| Crystal | Symmetry | System | Method | Density of states within about 0.2 eV of the Fermi level [states/eV per atom] | Energy relative to the unstrained cell [meV/atom] | Uniaxial stress, positive in tension [GPa] |
|---|---|---|---|---|---|---|
| Ca3AlO | Pm-3m, no. 221 | +1% strain along [110], no Poisson relaxation | r2SCAN | 0.636 | 0.758 | 1.094 |